We ran LDA (VWN) on Hf$_4$C$_3$S (Cmmm) and found that its N(E) within ~0.2 eV of E$_F$ is 0.242 states/eV per atom.
When W5Cu (P4/mmm) is calculated with r²SCAN, the N(E) within ~0.2 eV of E$_F$ is 0.529 states/eV per atom.
We ran r2SCAN+D3(BJ) on 2Ha-tantalum diselenide (-1.2% axial strain in the [1$\bar{1}$00] direction) and found that its N(E) within ~0.2 eV of E$_F$ is 0.774 states/eV per atom, its strain energy per atom is 1.453 meV per atom and its σ$_{uniaxial}$ (tensile > 0) is -1.770 GPa.
We ran GAM on Au$_5$Cu$_3$ (P4/mmm) (remark: doubtful: it relaxed to a cell whose proportions differ from the given one's by over 8%) and found that its N(E) within ~0.2 eV of E$_F$ is 0.294 states/eV per atom.
When TiTe$_3$ (titanium tritelluride) (P4/mmm) ((110)-plane biaxial strain: +2%) is calculated with r²SCAN, the N(E) within ~0.2 eV of E$_F$ is 0.508 states/eV per atom, the ⟨v$_F$⟩ is 7.539 10⁵ m/s, the spin polarization near the Fermi level is 47.71 %, the maximum local spin moment is 1.645 μ_B, the strain energy per atom is 9.375 meV per atom and the average in-plane stress (tensile positive) is 2.422 GPa.
We ran WC on NiPd$_5$Cd$_2$ (I4/mmm) and found that its N(E) within ~0.2 eV of E$_F$ is 1.002 states/eV per atom, its spin polarization near the Fermi level is -32.52 % and its maximum local spin moment is 0.690 μ_B.
We ran HISS on fcc aluminum (shear strain of +2.25% between the [001] and [110] directions) and found that its N(E) within ~0.2 eV of E$_F$ is 0.326 states/eV per atom and its ⟨v$_F$⟩ is 16.59 10⁵ m/s.
When Pd$_2$Cu$_2$Ag$_3$ (Cm) ((010)-plane biaxial strain: +2%) is calculated with GGA-PBEsol, the N(E) within ~0.2 eV of E$_F$ is 0.306 states/eV per atom, the strain energy per atom is 2.481 meV per atom and the average in-plane stress (tensile positive) is 1.065 GPa.